Simulation summary

DD-r²SCANH gives orthorhombic O5 V2 (Cmcm) a theoretical electronic band gap of 0.8 eV. When O5 V2 (Pmmn) is measured, the band gap is 2.24 eV (single crystal, semiconducting state). HSE06 gives rhombohedral Au3 Bi2 Na3 (R-3m) a theoretical electronic band gap of 0.0 eV.